PBE0-D3(BJ) run on gaseous SnH2(OH2) finished: distance from the central Sn to the ligand H atom = 1.788 Å, distance from the central Sn to the ligand O atom = 2.455 Å, intrinsic atomic orbital (IAO) charge of the central Sn atom = 0.25 e, QTAIM atomic charge q(Sn) at the central atom = 0.86 e
ωB97X-D3(BJ) run on gaseous SnHCl2, name: dichlorohydridotin finished: tin–hydrogen distance = 1.724 Å, distance from central Sn to ligand Cl = 2.322 Å, Cl–Sn–Cl angle = 106 °, θ(Cl–Sn–H) = 107 °
ωB97X-D3(BJ) run on gaseous SnHBr2, name: dibromohydridotin finished: tin–hydrogen distance = 1.724 Å, distance from central Sn to ligand Br = 2.463 Å, Br–Sn–Br angle = 106 °, θ(Br–Sn–H) = 107 °
ωB97X-D3(BJ) run on gaseous SnH2F, name: fluorodihydridotin finished: distance from central Sn to ligand H = 1.718 Å, tin–fluorine distance = 1.934 Å, θ(F–Sn–H) = 103 °, H–Sn–H angle = 113 °